First-principles data

Crystal & Method & Remark & Result \\
\hline
Σ75 (7-51)[11-2] symmetric tilt grain boundary in rock-salt TaC & r2SCAN & a lower structure may exist; may depend on the cell's size & nearest-neighbor C-C distance 1.40 Å; minimum interatomic distance between C and Ta 2.06 Å; nearest-neighbor Ta-Ta distance 2.75 Å \\
Σ3 (110) twist grain boundary in diamond-cubic C & r2SCAN & - & nearest-neighbor C-C distance 1.44 Å \\
the Σ5 (310)[001] symmetric tilt grain boundary in rock-salt TiC & r2SCAN & - & nearest-neighbor C-C distance (shortest) 1.43 Å; min. C-Ti interatomic distance, d_min 2.00 Å; nearest-neighbor Ti-Ti distance (shortest) 2.79 Å \\